{"formula": "alpha-cristobalite SiO₂ (101) surface carrying 4.9 × 10¹⁴ single silanols/cm²", "case": "band of the C-H stretch of CH bonded to two C and Ru (5 modes per cell) at the reacting site before the step O-Ru(C5H5)* + H2O + H2O → O-Ru(OH)* + CpH + H2O (earlier: RuCp2 binds at O-H and loses Cp as CpH), 1.6 nm² per periodic cell", "xc": "PBEsol", "remark": "not checked against measurements; rough, from few k-points", "per-cell infrared absorption intensity summed over x and y in the surface plane [km/mol]": 13}
{"formula": "β-Si₃N₄(101̄0) with surface densities of 4.5 nm⁻² for NH₂ and 4.5 nm⁻² for NH", "case": "band of the scissor of NH2 bonded to Si (mixed with the scissor of NH2 bonded to Hf and Si; the higher in wavenumber of 2 such; one mode per cell) at the reacting site after the step N-H* + Hf(NMe2)4 → N-Hf(NMe2)3* + HNMe2, 1.3 nm² per periodic cell", "xc": "PBEsol", "remark": "not checked against measurements; the product may have lower forms; rough, from few k-points", "per-cell infrared absorption intensity summed over x and y in the surface plane [km/mol]": 14}
{"formula": "H-terminated Ge(110) (apart from the reaction site)", "case": "band of the symmetric C-H stretch of CH3 bonded to Si (one mode per cell) at the reacting site after the step SiH3CH3(g) → SiH2CH3* + H* (at two bonded surface atoms (bare Ge and bare Ge)), 1.4 nm² per periodic cell", "xc": "r2SCAN+rVV10", "remark": "not checked against measurements; the product may have lower forms", "IIR per cell (E ⊥ surface) [km/mol]": 1.9}
{"formula": "otherwise H-covered Si(001)-2×1 whose top layer is Ge", "case": "band of the rock of SiH2 bonded to two Ge (one mode per cell) at the reacting site before the step SiH2* → Si* + H2(g) (bridging the two atoms of one dimer (Ge and Ge)), 2.4 nm² per periodic cell", "xc": "PBEsol", "remark": "not checked against measurements; rough, from few k-points", "per-cell infrared absorption intensity summed over x and y in the surface plane [km/mol]": 41}
{"formula": "Mo(110), with half a layer of O in threefold hollows (2×1)", "case": "band of the rock of CH3 bonded to N (the 2nd highest in wavenumber of 4 such; one mode per cell) at the reacting site after the step SiMe3(NMe2) → SiMe3* + NMe2*, 1.1 nm² cell", "xc": "rev-vdW-DF2", "remark": "not checked against measurements; the product may have lower forms", "IIR per cell (E ⊥ surface) [km/mol]": 0.4}
{"formula": "bare amorphous InGaZnO4", "case": "band of the Ga-C stretch of CH3 bonded to Ga (one mode per cell) at the reacting site before the step AlMe2* → AlMe* + Me* (earlier: AlMe3 monomer dissociates at its bond to Me), 1.2 nm² cell", "xc": "PBEsol", "remark": "not checked against measurements; one small patch, and a learned potential made the glass; rough, from few k-points", "per-cell infrared absorption intensity summed over x and y in the surface plane [km/mol]": 15}
{"formula": "hydroxylated hexagonal La₂O₃(0001) at a coverage of 10.0 OH per nm²", "case": "band of the O-H stretch of hydrogen-bonded OH bonded to Hf and two La (one mode per cell) at the reacting site after the step O-HfCl3* + H2O → O-HfCl2(OH)* + HCl (earlier: HfCl4 binds at O-H and loses Cl as HCl), 1.2 nm² per periodic cell", "xc": "rev-vdW-DF2", "remark": "not checked against measurements; one of several forms of this termination; the product may have lower forms", "IIR per cell (E ⊥ surface) [km/mol]": 0.3}
{"formula": "hydroxylated α-Al₂O₃(0001) (15.3 bridging OH/nm²)", "case": "band of the O-H stretch of OH bonded to two Al (the higher in wavenumber of 2 such; 3 modes per cell) at the reacting site before the step O-H* + SiPh(OMe)3 → O-SiPh(OMe)2* + MeOH, 1.4 nm² per periodic cell", "xc": "r2SCAN+rVV10", "remark": "not checked against measurements", "IIR per cell (E ⊥ surface) [km/mol]": 37}
{"formula": "adsorbate-free Ru(0001)", "case": "band of the antisymmetric deformation of CH3 bonded to Pt (6 modes per cell) at the reacting site after the step Pt(MeCp)Me3 → C9H15Pt* + H* (Pt(MeCp)Me3 dissociates at a C-H bond of the ring's methyl), 1.0 nm² per periodic cell", "xc": "rev-vdW-DF2", "remark": "not checked against measurements; the product may have lower forms", "IIR per cell (E ⊥ surface) [km/mol]": 6.8}
{"formula": "(NH₂ + H)/AlN(101̄0) at full coverage (one NH₂ atop each surface Al, one H atop each surface N)", "case": "band of the symmetric N-H stretch of hydrogen-bonded NH2 bonded to Al (2 modes per cell) at the reacting site after the step N-H* + N-Hf(NH2)3* → (N)2Hf(NH2)2* + NH3 (earlier: HfCl4 binds at N-H and loses Cl as HCl, then NH3 replaces the grafted group's Cl with NH2, releasing HCl (three times)), 0.9 nm² per periodic cell", "xc": "PBEsol", "remark": "not checked against measurements; the product may have lower forms; rough, from few k-points", "per-cell infrared absorption intensity summed over x and y in the surface plane [km/mol]": 1100}
{"formula": "hydroxylated monoclinic HfO2(-111), with 2.3 terminal OH and 2.3 bridging OH per nm²", "case": "band of the Si-Cl stretch of Cl bonded to Si (mixed with the skeletal bend at Si bonded to three Cl and two O; one mode per cell) at the reacting site after the step O-H* + SiCl4 → O-SiCl3* + HCl, 1.3 nm² cell", "xc": "r2SCAN+rVV10", "remark": "not checked against measurements; the product may have lower forms", "IIR per cell (E ⊥ surface) [km/mol]": 22}
{"formula": "adsorbate-free W(110)", "case": "band of the antisymmetric Mo-Cl stretch of Cl bonded to Mo and W (one mode per cell) at the reacting site after the step MoCl5 → MoCl4* + Cl*, 1.1 nm² per periodic cell", "xc": "r2SCAN+rVV10", "remark": "not checked against measurements; the product may have lower forms", "IIR per cell (E ⊥ surface) [km/mol]": 0.0}
{"formula": "Si0.5Ge0.5(100), with OH on each dimer's Si and H on its Ge, on alternate sides of the row", "case": "band of the Ge-H stretch of GeH bonded to Ge and two Si (one mode per cell) at the reacting site after the step O-H* + SiMe3(NMe2) → O-SiMe3* + HNMe2, 1.2 nm² cell", "xc": "PBEsol", "remark": "not checked against measurements; one random arrangement of the alloy; the product may have lower forms; rough, from few k-points", "per-cell infrared absorption intensity summed over x and y in the surface plane [km/mol]": 67}
{"formula": "adsorbate-free Rh(111)", "case": "band of the bend of CH bonded to two C and Rh (mixed with the C-C stretch of CH bonded to two C and Rh; the 3rd highest in wavenumber of 6 such; 2 modes per cell) at the reacting site before the step C5H5* + H* → CpH (earlier: CpH dissociates at a bond to H), 1.0 nm² per periodic cell", "xc": "r2SCAN+rVV10", "remark": "not checked against measurements", "IIR per cell (E ⊥ surface) [km/mol]": 0.4}